{"formula": "ordered AlP0.2Sb0.8(11-20)", "sg": "R3m", "case": "4.3 Å thin film", "xc": "DFT-HSE06", "valence band maximum below the vacuum level [eV]": 5.73}
{"formula": "MgZnO2", "sg": "Pmmn", "case": "(100) surface, 9.0 Å film", "xc": "DFT (LDA)", "valence band maximum below the vacuum level [eV]": 4.84}
{"formula": "MgCdZn4O6", "case": "(100) film, about 13 Å thick ({001} on the underlying tetragonal axes)", "xc": "DFT-PBEsol", "valence band maximum below the vacuum level [eV]": 5.50}
{"formula": "orthorhombic perovskite zinc metagermanate(100)", "case": "10.1 Å thin film", "xc": "MS-B86bl", "valence band maximum below the vacuum level [eV]": 6.49}